DFT results

Formula	Symmetry	Case	Functional	Remark	Result	expt.
Mn2Rh2SbIn3	Pm	-	RPBE	-	density of electronic states g(E) within roughly 0.4 eV on either side of the Fermi level 0.678 states/eV per atom; maximum local spin moment 3.319 μB	-
ordered Ta$_{0.25}$Nb$_{0.75}$As$_{0.5}$Sb$_{0.5}$	Pmm2	-	PET-OMat-S (machine-learned potential)	-	compression modulus 143 GPa	-
La$_2$S$_2$Se	P$\bar{3}$m1	-	DFT (PBEsol)	doubtful	harmonic average of the effective mass of holes over crystal directions 1.684 m_e	-
BiInSb$_4$Te$_9$	-	two-dimensional crystal	DFT (PBE)	-	electron effective mass m* 0.55 m_e	-
Pb$_3$Sn$_2$Se$_2$Te$_3$	I4mm	+3% uniaxial deformation along [110]	DFT (PBE)	-	avg. transverse strain ε$_T$ -0.277 %	-
WMo	Cmmm	-1.5% biaxial strain in the (001) plane	DFT (PBE)	doubtful	strain-induced change in total energy 10.94 meV atom⁻¹	-
Ti$_3$Fe$_5$	Im$\bar{3}$m	-3% equibiaxial strain in (001), other strain components zero	EAM (force field)	-	strain-induced change in total energy 26.93 meV atom⁻¹; mean in-plane stress σ$_∥$ (positive = tensile) -11.62 GPa	-
HgTe	P3221	-	DFT (PBEsol)	-	theoretical bandgap energy 0.33 eV	HgTe (F-43m): band gap 0.0 eV (300 K)
TiO$_2$	I4$_1$/amd	in the unit cell of HfO$_2$	HSE06 hybrid DFT	-	theoretical bandgap energy 3.29 eV	unstrained TiO2 (phase not stated): band gap 3.0 eV (298 K)
ordered Sc$_{0.5}$Al$_{0.5}$N	Cm	-	AM05	doubtful: it includes the strain energy of another functional's geometry	ΔE$_f$ -1.65 eV/atom	-
RuNi	P4/nmm	-	PET-OMat-S (machine-learned potential)	-	volume per atom 12.4 A^3/atom	-
In$_2$AlP$_2$As	P3m1	-	MACE-MPA-0 (machine-learned potential)	-	elastic stiffness constant C$_{44}$ 23.82 GPa	-
Ga$_2$NSb	R3m	-	PET-MAD-S 1.6 (machine-learned potential)	-	volume per atom 19.2 A^3/atom	-
cubic perovskite CsSrF$_3$	-	-	GW (G0W0@PBE)	-	theoretical minimum direct band gap 9.476 eV	-
Fe5Pt2	C2/m	on the lattice of Fe5Ni2	DFT (PBEsol)	doubtful	theoretical bandgap energy 0.00 eV	-
Cs$_3$Sr	Pm$\bar{3}$m	-	r2SCAN meta-GGA	-	volume per atom 98.0 A^3/atom	-